Computed values

N-type conduction in Ba2HfSe2S2 [No. 139] was studied in HSE06 + spin-orbit coupling, where its Seebeck coefficient at 300 K (doping 1e+18 per cm³) equals -444 μV/K, its Seebeck coefficient at 300 K (doping 1e+19 per cm³) equals -247 μV/K and its Seebeck coefficient at 300 K (doping 1e+20 per cm³) equals -66 μV/K.